First-principles data

Calculations on cubic CdLa3O (No. 221) (uniaxial [110] strain of +2%, laterally clamped) with OFR2 yield an E_strain of 3.572 meV/atom and a tension-positive uniaxial stress of 2.248 GPa.
With PET-MAD-S 1.6 (machine-learned potential), we obtain for rhombohedral Mg3GeN3 (No. 148) a lowest zone-centre optic mode frequency (negative when imaginary) of 107.7 cm^-1.
Calculations on monoclinic CaZrSn2O7 (No. 5) (keeping the CaZrTi2O7 lattice) with DFT (PBEsol) (remark: without LO-TO splitting) yield a highest Γ-point phonon frequency of 865 cm^-1.
Calculations on monoclinic Ge2SSe3 (No. 8) (-2.4% isotropic strain within the (001) plane) with SevenNet-l3i5+D3(BJ) (machine-learned potential) (remark: doubtful: it relaxed to a cell whose proportions differ from the given one's by over 8%; without LO-TO splitting) yield a highest Γ-point phonon frequency of 397 cm^-1.
With rVV10, we obtain for triclinic I8BrCl3 (No. 1) a G_VRH of 4.09 GPa, a Hill-averaged Young's modulus of 11.13 GPa, a maximum phonon frequency at Γ (simulation cell) of 227.9 cm^-1, a mixing enthalpy with respect to C2 I2Br and C2 I2Cl of 0.335 meV/atom and a Poisson's ratio νH in the Hill approximation of 0.360.
Calculations on hexagonal LiSrP (No. 187) with DFT (PBEsol) yield a volume of 21.8 Å³/atom.
Calculations on rhombohedral SnGe2Si7 (No. 160) with PET-OMat-S (machine-learned potential) yield a lowest zone-centre optic mode frequency (negative when imaginary) of 50.85 cm^-1, an orientation-averaged phonon thermal conductivity at 300 K of 30.26 W m⁻¹ K⁻¹, a lattice thermal conductivity perpendicular to the c axis at 300 K of 38.64 W m⁻¹ K⁻¹, a phonon thermal conductivity along the c-axis at 300 K of 13.50 W m⁻¹ K⁻¹ and a Tr(κL)/3 at 300 K with zero isotopic mass variance of 34.33 W m⁻¹ K⁻¹.
With DFT (r2SCAN), we obtain for rhombohedral Al4P3As (No. 160) a lowest zone-centre optic mode frequency (negative when imaginary) of 74.92 cm^-1, an orientation-averaged phonon thermal conductivity at 300 K of 58.17 W m⁻¹ K⁻¹, a lattice thermal conductivity perpendicular to the c axis at 300 K of 69.82 W m⁻¹ K⁻¹ and a Tr(κL)/3 at 300 K with zero isotopic mass variance of 58.17 W m⁻¹ K⁻¹.
Calculations on BaIn4GeSi2 (P4/mmm) with DFT (PBEsol) yield a formation energy from the elements of -0.07 eV atom⁻¹.
With DFT (PBEsol), we obtain for monoclinic KTiO3 (No. 12) a bulk modulus of 111 GPa.
Calculations on Cd6HgSe3Te4 (R3m) with DFT (PBEsol) yield a formation energy from the elements of -0.41 eV atom⁻¹.
With MACE-MPA-0+D3(BJ) (machine-learned potential), we obtain for hexagonal K3BO3 (No. 176) a volume of 23.4 Å³/atom.